trigonal ZnCd5S2Se4 [P31m] was studied in r2SCAN, where its a equals 7.314 angstrom, its c lattice constant equals 6.901 angstrom, its mass density equals 5.233 g/cm3, its mean nearest-neighbour distance equals 2.510 angstrom and its shortest interatomic distance equals 2.453 angstrom.
The (11-20) surface plane of hexagonal VNbCSn [P-6m2] (6.3 Å thick layer) was studied in PBEsol, where its work function φ equals 3.96 eV.
Within vdW-DF3-opt2, the (11-20) surface of ZrTa3Al2C2 [P3m1] (7.8 Å film) (remark: doubtful: it includes the strain energy of another functional's geometry) is found to have a surface formation energy of 2.86 J/m^2.
Within r2SCAN, a vanadium-on-niobium substitution in C15 Cr2Nb [Fd-3m] (site fraction 1/8) is found to have an a of 6.884 angstrom, a mean distance between the dopant and its 16 nearest neighbours of 2.863 angstrom and a relative variation of the volume per atom of -1.254 %.
Within r2SCAN, the (110) surface of ScPd2Pb [Fm-3m] (9.3 Å film) is found to have a calculated band gap E_g of 0.00 eV.
Within PBE0, a neutral Sr interstitial in Sr2GeO4 [I4/mmm] (35-atom cell) (remark: doubtful) is found to have a calculated width of the largest electronic gap close to E_F of 3.247 eV.
The (010) surface plane of monoclinic SnSi6C [Cm] (5.5 Å thick layer) was studied in HSE06, where its calculated band gap E_g equals 0.38 eV.
Neutral lead on the scandium site (Pb_Sc) in monoclinic Pb2RuScO6 [P21/c] (supercell size: 40 atoms) was studied in PBEsol (remark: not the ground state), where its electronic DOS in a window of about ±0.4 eV centered on the Fermi energy equals 0.373 states/eV per atom, its spin polarization around the Fermi energy equals -4.60 %, its total magnetic moment per cell equals 8.452 Bohr magnetons and its largest local spin magnetic moment μ_spin equals 1.142 Bohr magnetons.
monoclinic ordered In0.2Ga0.4Al0.4P0.6Sb0.4 [C2] was studied in MS2 (remark: doubtful: it includes the strain energy of another functional's geometry), where its formation energy from the elements equals -0.30 eV/atom.
A manganese-on-germanium substitution (Mn_Ge) in tetragonal ZrGeO4 (zirconium germanate) [I41/a] (site fraction 1/4) was studied in PBEsol+SOC, where its total magnetic moment per cell equals 2.999 Bohr magnetons, its largest local spin magnetic moment μ_spin equals 2.589 Bohr magnetons and its maximum magnitude of the site-projected orbital moment equals 0.032 Bohr magnetons.
Within HSE06, a tungsten-on-vanadium substitution (W_V) in triclinic V2Bi4O11 [P-1] (site fraction 1/4) (remark: doubtful: differences from other cells or methods may come from unequal k-meshes, smearings or other settings) is found to have a largest local spin magnetic moment μ_spin of 0.734 Bohr magnetons.
Ge substituting for Sn in Rh7Sn [Fm-3m] (1 in 4) was studied in PBEsol, where its electronic DOS in a window of about ±0.4 eV centered on the Fermi energy equals 1.083 states/eV per atom.
Within PBEsol, the (110) surface of Pt3Ag2 [I4/mmm] (5.9 Å film) is found to have a work function φ of 5.22 eV.
Within r2SCAN, a (100) film of AgTiZr (around 9 angstroms thick, outermost silver swapped out for mercury) (remark: doubtful) is found to have a work function φ of 3.65 eV.
Within r2SCAN+rVV10, a neutral missing tellurium atom (v_Te) (site 2 of 4) in orthorhombic Mo3TiTe8 [Pmm2] (supercell size: 24 atoms) is found to have an electronic DOS in a window of about ±0.4 eV centered on the Fermi energy of 0.515 states/eV per atom.
A neutral Se vacancy (site 2 of 3) in PdSe6Br2 [P-1] (27-atom cell, from the pure elements) was studied in r2SCAN+D3(BJ), where its formation energy equals 1.18 eV.